compound	space group	functional	result
trigonal Sr3Ni2H9	P-3m1, No. 164	r²SCAN	bulk elastic modulus 60 GPa
orthorhombic lithium dihydrogen arsenate (LiH2AsO4)	Pna21, No. 33	r²SCAN	ΔHf -1.46 eV per atom
triclinic Ca4Ti4O11 (-111) surface	P1, No. 1	r²SCAN	surface formation energy 1.15 J/m²
hexagonal lithium niobite (LiNbO2)	P63/mmc, No. 194	DD-RSH-CAM with spin-orbit coupling	computed minimum direct energy gap less the fundamental gap with the dielectric-dependent range-separated hybrid DD-RSH-CAM 0.00 eV